Simulation summary

Task: estimate the HSE06-D3(BJ)//r²SCAN+rVV10 with a ωB97M-V cluster correction result for the etch step (*N)2(*NH)SiH + HF(g) + NH3(g) → (*N)(*NH)SiHF + *NH + NH3(g) (HF breaking the Si-N back bond (to *N), with NH3 as the proton's relay) on β-Si3N4(0001) with 6.0 × 10¹⁴ Si-H and 6.0 × 10¹⁴ NH cm⁻² (simulation cell of 1.50 nm²) (remark: not checked against measurements).
Answer: simultaneous adsorption energy of both reactant molecules (below zero when bound) -1.02 eV, energy of the separated products relative to the separated reactants 0.01 eV and reaction energy from separated reactants to adsorbed products -0.31 eV